Calculated properties

| compound | symmetry | theory | wavelength of the dip in reflectivity [nm] | reflectance R(λ_dip) [%] |
|---|---|---|---|---|
| La3NiPt2ZnSn2 | Amm2, No. 38 | DFT (r2SCAN) | 400 | 44 |
| zirconium tin selenide ZrSnSe2 | R-3m, No. 166 | r²SCAN+rVV10 | 700 | 41 |
| AcPt2Pb | Pmma | DFT (r2SCAN) | 390 | 44 |
| BaLaMg2 intermetallic | P4/mmm, No. 123 | DFT (r2SCAN) | 470 | 48 |